According to LDA, Ni₇Cu₃ (C2/m) has a mean density of states in a window of roughly ±0.2 eV centred on E_F of 1.332 states/eV per atom, a spin polarization near the Fermi level of -56.36 % and a largest local spin magnetic moment μ_spin of 0.449 μB.
At the rMS-RPBEl level, N substituting for P (next to 2 Ga and 2 In) in InGaPAs (Pmm2) (1 in 8) (remark: doubtful: it includes the strain energy of another functional's geometry) shows an energy of substitution of 1.7 eV.
At the PET-OMat-S (machine-learned potential) level, Ba₃CaSr₂Fe₂O₁₂ (P4̄) shows a maximum zone-centre vibrational frequency of the computational cell of 599.4 cm⁻¹.
At the optPBE-vdW level, the (11-20) surface of TaNiGa (P-6m2) (6.2 Å film) shows a mean density of states in a window of roughly ±0.2 eV centred on E_F of 0.985 states/eV per atom.
According to rMS-RPBEl, Lu₂PdCu (Pmc2₁) (remark: doubtful: it includes the strain energy of another functional's geometry) has a ΔH_f of -0.6 eV atom⁻¹.
At the PET-OMat-S (machine-learned potential) level, Ga₄AlN₃P₂ (C2) shows a ΔH_f of -0.4 eV atom⁻¹.
According to PBEsol, a P atom occupying an O lattice site (site 3 of 3) in WAlO₄ (C2/m) (sublattice concentration 1/24) (remark: doubtful: the moment doesn't fit the electron count, so bands are partly filled on this k-mesh) has a net spin magnetisation per cell of 0.695 μB and a largest local spin magnetic moment μ_spin of 0.135 μB.
According to SCAN+rVV10, a nanosheet of HfTi₂Te₆ (P3̄1m) (layer count 1) (remark: doubtful) has a work function of 4.9 eV.
At the HSE06 level, V₅Ge (Cmmm) (remark: doubtful: it includes the strain energy of another functional's geometry) shows a ΔH_f of -0.3 eV atom⁻¹.
According to r2SCAN, the (010) facet of Mg₂Nb₂O₇ (C2/m) (d_slab = 13.1 Å) has an electron affinity χ of 3.3 eV.
At the HSE06 level, the (101̄0) facet of Rb₂NaP (P6₃/mmc) (d_slab = 9.1 Å) shows a calculated band gap E_g of 0.3 eV.
At the r2SCAN level, the (100) surface of CrSi (P4/nmm) (10.5 Å film) (remark: doubtful) shows a mean density of states in a window of roughly ±0.2 eV centred on E_F of 0.477 states/eV per atom, a spin polarization near the Fermi level of 23.82 % and a largest local spin magnetic moment μ_spin of 3.249 μB.
At the r2SCAN level, the (11-20) surface of Hf2CoCuGe2 (P3m1) (4.1 Å film) shows a mean density of states in a window of roughly ±0.2 eV centred on E_F of 0.456 states/eV per atom.
According to r2SCAN, the (001) facet of SrMg₂Rh (Cmcm) (d_slab = 8.0 Å) has a surface energy of 0.8 J m⁻².
According to PBEsol, Ag3Au5Al6 (Amm2) has a mean interatomic distance between silver and its 10 nearest neighbouring atoms of 2.808 angstrom.
At the HSE06 level, the (100) facet of TaPd₃ (Pmmn) (d_slab = 4.5 Å) shows a work function of 5.1 eV.
According to HISS, Mg₂CdZnO₄ (Cm) has an electron band mass of 0.33 m0.
According to LDA, a neutral Se vacancy (site 2 of 3) in WMo2S3Se3 (P3m1) (36-atom cell, from the pure elements) (remark: doubtful: it includes the strain energy of another functional's geometry) has an E_f of 3.0 eV.
According to r2SCAN, Sc₂FeZnB (C2/m) has an average volume per atom of 16 Å^3/atom.
According to PBEsol, a Li atom occupying an Ag lattice site (next to 9 Ag and 1 Sc) in ScAg₅ (P4/mmm) (sublattice concentration 1/20) has an energy of substitution of -0.4 eV.
At the PET-OMat-S (machine-learned potential) level, a C atom occupying a N lattice site in MAX-phase Zr₂InN (sublattice concentration 1/8) shows an energy of substitution of 1.3 eV.
According to rVV10, a nanosheet of ZrSn₂S₄Se₂ (C2/m) (2L) has an IP of 6.4 eV.
At the HSE06 level, Zr substituting for La in La2HfO5 (Cmcm) (1 in 8) shows a calculated largest spacing between adjacent energy levels near the Fermi level of 4.088 eV, a calculated E_LUMO − E_HOMO of 0.736 eV, a net spin magnetisation per cell of 1 μB and a largest local spin magnetic moment μ_spin of 0.032 μB.
At the HSE06 level, Zr₄Fe₂Pt₂SbAs₃ (C2) shows a D_calc of 9.199 g/cc, a nearest-neighbor distance averaged over all atoms of 2.541 angstrom, an a-axis lattice constant of 13.34 angstrom, a b of 6.051 angstrom, a unit-cell parameter c of 6.070 angstrom and a β (conventional cell) of 116.7 degrees.
At the HSE06 level, the (100) facet of Sr₄CaS₅ (I4/mmm) (d_slab = 8.4 Å) shows a calculated band gap E_g of 3.1 eV.
According to PBEsol, Ag₂In₃ (C2/m) has a mean density of states in a window of roughly ±0.2 eV centred on E_F of 0.356 states/eV per atom.
According to GAM, a neutral Cu antisite on the Ag site (site 1 of 4) in Ag₇Cu (P1̄) (24-atom simulation cell) (remark: doubtful: the k-mesh, or the interpolation on it, may be too coarse) has a mean density of states in a window of roughly ±0.4 eV centred on E_F of 0.247 states/eV per atom.
According to r2SCAN, the (101̄0) facet of Zr₃MnAl₃Si₂ (P6̄2m) (d_slab = 17.0 Å) has a nearest-neighbor distance averaged over all atoms of 2.568 angstrom, a distance between the top and bottom atomic planes of the slab of 15.69 angstrom and a separation of the closest pair of atoms of 2.494 angstrom.
At the HSE06 level, an Ag atom occupying a Na lattice site (site 1 of 2) in weberite-type Na₂Te₂O₇ (sublattice concentration 1/8) shows a calculated E_LUMO − E_HOMO of 1.151 eV, a net spin magnetisation per cell of 0.000 μB and a largest local spin magnetic moment μ_spin of 0.000 μB.
According to PET-OMAD-S (machine-learned potential), MgPb7SeS7 (Cm) has a Voigt–Reuss–Hill shear modulus of 25.28 GPa, a VRH-averaged elastic modulus E of 65.13 GPa, a maximum zone-centre vibrational frequency of the computational cell of 244.9 cm⁻¹, a mixing energy relative to MgPb₇Se₈ and MgPb₇S₈ in the C2/m structure of 3.090 meV/atom, a ν_H of 0.288 and an isotropic aggregate V_P of 3.398 km s⁻¹.
At the r2SCAN level, ZrRu3C (R-3m) shows an a-axis lattice constant of 5.761 angstrom, a unit-cell parameter c of 7.062 angstrom, a D_calc of 9.974 g/cc, a nearest-neighbor distance averaged over all atoms of 2.206 angstrom and a mean interatomic distance between zirconium and its 12 nearest neighbouring atoms of 2.881 angstrom.
According to PBEsol+DMFT, GdTi2Ir2 (Fmmm) has a maximum long-time d-shell magnetic moment in the paramagnetic phase of 0.131 μB, a largest instantaneous d-shell magnetic moment of 1.581 μB and a quasiparticle mass enhancement of 1.087.